{"formula": "ZrNi5Al2", "sg": "I4/mmm", "xc": "r2SCAN", "elastic constant (C11) [GPa]": 272, "elastic constant (C12) [GPa]": 113, "elastic constant (C13) [GPa]": 156, "elastic constant (C33) [GPa]": 231, "elastic constant (C44) [GPa]": 117, "elastic constant (C66) [GPa]": 91.6}
{"formula": "NaLuMo2O8", "sg": "I-4", "xc": "r2SCAN", "energy of formation [eV per atom]": -2.60}
{"formula": "InZr4S8", "sg": "R-3m", "xc": "r2SCAN+rVV10", "mean Bader charge (In) [e]": 0.94, "mean Bader charge (Zr) [e]": 2.09, "mean Bader charge (S) [e]": -1.16}
{"formula": "IrTe6Cl3", "sg": "R-3c", "xc": "r2SCAN+rVV10", "electron density of states mass [m_e]": 1.7, "effective density of conduction states at 300 K [per cm³]": 5.8e+19, "distance to the next conduction band [eV]": 0.00, "hole mass [m_e]": 0.71, "hole density of states mass [m_e]": 1.2, "effective density of valence states at 300 K [per cm³]": 3.3e+19}
{"formula": "C4H5NO2S2", "sg": "P2_12_12_1", "xc": "r2SCAN+rVV10", "mean Bader basin volume (C) [Å³]": 7.3, "mean Bader basin volume (H) [Å³]": 4.3, "mean Bader basin volume (O) [Å³]": 16.5, "mean Bader basin volume (N) [Å³]": 12.7, "mean Bader basin volume (S) [Å³]": 26.4}
{"formula": "Ir5Pt", "sg": "P4/mmm", "xc": "r2SCAN", "states at the Fermi level per eV per atom of its element (Ir 5d)": 0.98, "states at the Fermi level per eV per atom of its element (Pt 5d)": 0.95}
{"formula": "Fe3Pd2Pt", "sg": "Cmmm", "xc": "r2SCAN", "mean Bader basin volume (Fe) [Å³]": 10.7, "mean Bader basin volume (Pd) [Å³]": 15.9, "mean Bader basin volume (Pt) [Å³]": 18.5}
{"formula": "CaCuP4O12", "sg": "C2/c", "xc": "r2SCAN", "volume [Å³ per atom]": 12.7}
{"formula": "half-Heusler LiCdSb", "xc": "r2SCAN with spin–orbit coupling", "valence split off energy [eV]": 0.65, "valence spin splitting [meV]": 0.00, "conduction spin splitting [meV]": 0.00}
{"formula": "Ca3Pd2Bi3", "sg": "Cmcm", "xc": "r2SCAN+rVV10", "field gradient Vzz (Pd) [×10²¹ V/m²]": 4.84, "field gradient's asymmetry (Pd)": 0.79, "quadrupole coupling size (Pd) [MHz]": 77.2, "highest NQR line (Pd) [MHz]": 21.1}
{"formula": "Dy5Mg24", "sg": "I-43m", "xc": "r2SCAN", "states at the Fermi level per eV per atom of its element (Dy 5d)": 1.68}
{"formula": "TlAuBr6", "sg": "P-1", "xc": "r2SCAN with spin–orbit coupling", "r2SCAN gap with the coupling [eV]": 1.23}
{"formula": "Sr3CuAg2", "sg": "Pnma", "xc": "r2SCAN", "field gradient Vzz (Cu) [×10²¹ V/m²]": 3.78, "field gradient's asymmetry (Cu)": 0.05, "quadrupole coupling size (Cu) [MHz]": 20.1, "highest NQR line (Cu) [MHz]": 10.1}
{"formula": "C13H14Co", "sg": "Pc", "xc": "r2SCAN+rVV10 shifted to the HSE06 gap", "refractive index at long wavelengths": 1.82, "electronic permittivity": 3.32, "refractive index at 589 nm": 1.86, "birefringence at long wavelengths": 0.113, "birefringence at 589 nm": 0.141, "onset of direct absorption at 1 per μm [eV]": 3.44}
{"formula": "GdScO3", "sg": "R-3", "xc": "r2SCAN", "nearest neighbours (Sc–O) [Å]": 2.09, "nearest neighbours (Gd–O) [Å]": 2.24}
{"formula": "C33H34BLiN2O6", "sg": "P1", "xc": "r2SCAN+rVV10", "nearest neighbours (C–H) [Å]": 1.08, "nearest neighbours (C–O) [Å]": 1.23, "nearest neighbours (C–N) [Å]": 1.33, "nearest neighbours (C–C) [Å]": 1.38, "nearest neighbours (B–O) [Å]": 1.46, "nearest neighbours (Li–O) [Å]": 1.90}
{"formula": "TiPd12Cu3", "sg": "P4/mmm", "xc": "r2SCAN", "mean Bader basin volume (Ti) [Å³]": 9.3, "mean Bader basin volume (Pd) [Å³]": 15.5, "mean Bader basin volume (Cu) [Å³]": 11.3}
{"formula": "V2FePd6", "sg": "Fmmm", "xc": "r2SCAN", "mean Bader charge (V) [e]": 1.13, "mean Bader charge (Fe) [e]": 0.49, "mean Bader charge (Pd) [e]": -0.46}
{"formula": "CaMnRhSi2", "sg": "I-4m2", "xc": "r2SCAN", "interband ε2 (3 eV)": 12, "interband ε2 (5 eV)": 5.8}
{"formula": "La3Al3Si", "sg": "Imm2", "xc": "r2SCAN", "log moment slope with log volume": 1.21, "hydrostatic bulk modulus [GPa]": 55.6}
{"formula": "PtGaF6", "sg": "P-1", "xc": "r2SCAN", "bulk modulus [GPa]": 43}
{"formula": "Na3PmEr2S6", "sg": "C2/m", "xc": "HSE06", "remark": "4f levels left out", "calculated least direct gap [eV]": 3.56}
{"formula": "Na2ZnGe2S6", "sg": "Cc", "xc": "r2SCAN", "elastic constant (C11) [GPa]": 35.5, "elastic constant (C12) [GPa]": 21.3, "elastic constant (C13) [GPa]": 12.7, "elastic constant (C22) [GPa]": 52.9, "elastic constant (C23) [GPa]": 14.9, "elastic constant (C33) [GPa]": 58.7}
{"formula": "LaPt3P", "sg": "I4mm", "xc": "r2SCAN", "colour CIELAB (L*)": 70, "colour CIELAB (a*)": 4, "colour CIELAB (b*)": -8, "colour CIELAB (C*)": 9}
{"formula": "Pd3Zn2In2", "sg": "C2/m", "xc": "r2SCAN", "resistivity times mean free path along worst axis [×10⁻¹⁶ Ω m²]": 13.5}
{"formula": "NiP5O14", "sg": "P2_1/c", "xc": "r2SCAN+U", "electrons per atom (filled shells, Ni 3d)": 8.1, "band centre from the valence band top (filled shells, Ni 3d) [eV]": -1.84, "electrons per atom (filled shells, P 3p)": 1.1, "band centre from the valence band top (filled shells, P 3p) [eV]": -6.12, "electrons per atom (filled shells, O 2p)": 4.9, "band centre from the valence band top (filled shells, O 2p) [eV]": -3.35}
{"formula": "manganostibite (Mn7SbO8(AsO4))", "xc": "r2SCAN+U shifted to the HSE06 gap", "refractive index at long wavelengths": 1.94, "electronic permittivity": 3.77, "refractive index at 589 nm": 2.00, "birefringence at long wavelengths": 0.016, "birefringence at 589 nm": 0.015, "onset of direct absorption at 1 per μm [eV]": 3.11, "measured": "refractive index 1.95 (manganostibite, at 589 nm, single value)"}
{"formula": "CuTa2Se6", "sg": "C2/m", "xc": "r2SCAN+rVV10", "reflectance (450 nm) [%]": 32, "reflectance (550 nm) [%]": 36, "reflectance (633 nm) [%]": 40, "reflectance (650 nm) [%]": 39}
{"formula": "CuAg5Zn2", "sg": "Amm2", "xc": "r2SCAN", "states at the Fermi level [per eV per atom]": 0.24}
{"formula": "Hf5NbSi4", "sg": "P4/m", "xc": "r2SCAN", "interband ε2 (3 eV)": 14, "interband ε2 (5 eV)": 11}
{"formula": "infinite-layer NdNiO2", "xc": "r2SCAN", "mean spins with what they induce (Ni) [μB]": 0.97}
{"formula": "ScTi3Ni4", "sg": "R-3m", "xc": "r2SCAN", "mean interband ε2 from 800 to 2500 nm": 43}